First-principles data

With HISS, we obtain for In_Hf defect near the interface between amorphous HfO2 and the amorphous In3GaZn2O8 beneath it (1.2 Å deep in the a-HfO2 layer measured from interface 2, bonded to 6 O) (remark: one site in one model; a metastable level in HSE06; involves a charge at which the stack's own anions bond to each other; the same calculation in HSE06 missed its lab check) a transition level above valence band of amorphous In3GaZn2O8 (+1/0) of 2.08 eV.